Formula, Symmetry, Method, Result
BiInAg, No. 216, r²SCAN+rVV10, nearest neighbours (Ag–Bi) 2.95 Å; nearest neighbours (Ag–In) 2.95 Å
AmCs4O4, No. 12, DFT (r2SCAN), nearest neighbours (Am–O) 2.16 Å; nearest neighbours (Cs–O) 2.74 Å
Mo3Np2Si4, No. 14, DFT (r2SCAN), nearest neighbours (Si–Si) 2.50 Å; nearest neighbours (Mo–Si) 2.54 Å; nearest neighbours (Np–Si) 2.84 Å
Pd3YLa, No. 63, DFT (r2SCAN), nearest neighbours (Pd–Pd) 2.64 Å; nearest neighbours (Y–Pd) 2.91 Å; nearest neighbours (La–Pd) 3.13 Å